crystal & system & theory & remark & isotropic ²⁹Si hyperfine coupling a [MHz] & axial ²⁹Si hyperfine coupling b (A∥ = a + 2b) [MHz] \\
\hline
Si & In_{Si}–Al_{Si} center, charge -1, spin 1/2, about C3v symmetry, nucleus: Si with 4 Si at 2.35 to 2.36 Å, 3.68 Å from the atom with the most spin, mean of 3 alike & PBEsol on HSE06 geometries & the isotropic part lacks core polarization & -18.4 & -3.53 \\